r²SCAN+rVV10 predicts that RbI2 [I4/mmm] has a calculated least direct gap with spin-orbit coupling of 1.52 eV. r²SCAN+U predicts that CrRhSnO$_{6}$ [P4$_{2}$nm] has an energy of formation of -1.6 eV/atom.